The (1 0 0) surface of Hf5CN4 (space group C2/m, No. 12) (9.2 Å thick film) was studied in r²SCAN, where its average nearest-neighbor distance ⟨dNN⟩ equals 2.155 Å, its z_max − z_min of the slab's atomic positions equals 8.019 Å and its shortest interatomic distance equals 2.026 Å.
Within AM05, intermetallic Ta4Nb4Pb (space group Imm2, No. 44) (remark: doubtful: it includes the strain energy of another functional's geometry) is found to have an E_form of 0.1 eV per atom.